DFT results

* CuAl₅ (P4/mmm): PBEsol resistivity from phonons at 300 K (in the basal plane) 4.061 μΩ cm, resistivity from phonons at 300 K (along c) 5.621 μΩ cm, electron-phonon coupling constant λ 0.408, electrons' mean free path at 300 K 15.12 nm